Computed values

We ran EAM (force field) on TaW2Mo [Imm2] and found that its shear modulus (Hill average) is 121.5 GPa, its Young's modulus (Hill average) is 315.4 GPa, its Poisson's ratio (Hill average) is 0.298, its longitudinal speed of sound in a polycrystal is 5.069 km/s, its transverse speed of sound in a polycrystal is 2.721 km/s and its elastic Debye temperature is 356.8 K.

We ran PBEsol on Ca2TeF2 [Fmmm] (remark: doubtful: it relaxed to a cell whose proportions differ from the given one's by over 8%) and found that its shear modulus (Hill average) is 31.15 GPa, its Young's modulus (Hill average) is 79.49 GPa, its elastic constant C11 is 125.8 GPa, its elastic constant C12 is 23.51 GPa, its elastic constant C13 is 34.19 GPa and its elastic constant C33 is 98.35 GPa.